DFT results

We ran HSE06 on AlBP2 [I-42d] and found that its formation energy is -0.4 eV per atom.
We ran r2SCANh on BaAcGaTiO6 [F-43m] and found that its computed least direct gap is 4.48 eV, its computed band gap with spin-orbit coupling is 4.44 eV, its density is 7.73 g/cm³ and its energy above competing phases is 4 meV/atom.
We ran Boltzmann equation in r2SCAN on RbNaMgCl$_{4}$ [No. 26] and found that its share of the lattice thermal conductivity that is tunnelling between modes at 300 K by the Boltzmann equation in r2SCAN is 32.70 %, its ratio of the best direction's lattice thermal conductivity to the worst's at 300 K by the Boltzmann equation in r2SCAN is 2.39, its lattice thermal conductivity in its worst direction at 300 K by the Boltzmann equation in r2SCAN is 0.64 W/(m K), its mean width of the phonons, as a share of their frequency, at 300 K by the Boltzmann equation in r2SCAN is 5.35 % and its mean lattice thermal conductivity in r2SCAN at 300 K is 0.95 W/(m K).
We ran HSE06 on Ag$_{2}$V$_{2}$Te$_{3}$ [No. 194] and found that its computed band gap is 1.8 eV.
We ran r2SCAN on the (001) surface of Ba2NbO4 [I4/mmm] and found that its work function is 2.3 eV.
When Ni2GaAl2 [I4mm] is calculated with r2SCAN, the shear modulus is 58 GPa and the Young's modulus is 154 GPa.
When SrRhIrP$_{2}$ [No. 154] is calculated with r2SCAN, the net magnetic moment is 0.0 μB per atom.
We ran r2SCAN+rVV10 on MgInN$_{2}$ [No. 122] and found that its net magnetic moment is 0.2 μB per atom.
We ran strained cells' levels (r2SCAN, without spin-orbit coupling) on Li$_{6}$SrBi$_{2}$Te [No. 160] (temperature: 600, bands: hse06, carriers: electrons, doping: 19) and found that its electrons' deformation potential is 1.6 eV.
When CdV4O11 [C2/m] is calculated with r2SCAN, the density is 4.43 g/cm³, the energy above competing phases is 23 meV/atom and the cohesive energy is 5.54 eV/atom.
We ran HSE06 on Tl$_{3}$SbS$_{3}$ [No. 160] and found that its computed least direct gap is 1.93 eV.
When Pd$_{2}$SiSe$_{4}$ [No. 141] is calculated with r2SCAN+rVV10, the volume is 21 Å³ per atom.
We ran r2SCAN on CoNi$_{8}$ [No. 139] and found that its largest atomic moment is 2.07 μB, its magnetisation is 0.96 T, its size of the spin polarisation at Fermi level is 68 % and its lead of parallel spins over the best other order is 70 meV per magnetic atom.
We ran r2SCAN on the (10-14) surface of ScAl(BO3)2 [R-3] and found that its surface energy is 1.0 J/m².
We ran r2SCAN on Fe$_{3}$Pt [No. 225] and found that its formation energy is -0.2 eV per atom.
We ran r2SCAN+rVV10 on MgRu2O8 [P1] (remark: the magnetic order is undecided) and found that its largest atomic moment is 0.69 μB, its magnetisation is 0.13 T and its lead of parallel spins over the best other order is 4 meV per magnetic atom.
We ran r2SCAN+rVV10 on the (10-1) surface of Cs2TlAs4P3 [Cc] and found that its surface energy is 0.2 J/m².
When Al$_{3}$AsSe$_{3}$ [No. 160] is calculated with DD-RSH-CAM with spin-orbit coupling, the computed excess of the least direct gap over the band gap by DD-RSH-CAM is 0.19 eV.
We ran r2SCAN on the (110) surface of CaIn4Te3 [I4/mcm] and found that its surface energy is 0.2 J/m².
We ran r2SCAN on TiNb$_{2}$O$_{3}$ [No. 123] and found that its net magnetic moment is 0.0 μB per atom.
When ZnS [No. 194] (wavelength: 193) is calculated with HSE06 with independent particles, at long wavelengths, the long-wave refractive index by independent particles on HSE06's bands is 2.28 and the long-wave birefringence by independent particles on HSE06's bands is 0.023. Experimentally, ZnS (wurtzite, P63mc) has a size of the birefringence of 0.02. Experimentally, ZnS (zincblende, F-43m) has a refractive index of 2.25 (at 10600 nm).
We ran DD-RSH-CAM on AlF$_{3}$ [No. 204] and found that its computed excess of the least direct gap over the band gap by DD-RSH-CAM is 0.00 eV.
We ran r2SCAN with the gap of HSE06, with independent particles on Hf2TiIr3Bi2Sb [I-4m2] and found that its film's extinction coefficient k at 365 nm is 2.62 and its film's refractive index n at 365 nm is 4.12.
We ran r2SCAN+rVV10 on the (21$\bar{3}$0) surface plane of SrIn$_{2}$P$_{2}$ [No. 194] and found that its surface energy is 0.9 J/m².